According to GW (G0W0 from PBE), ordered Ge0.25Si0.75 (P-4m2) has a calculated Eg^dir of 1.144 eV.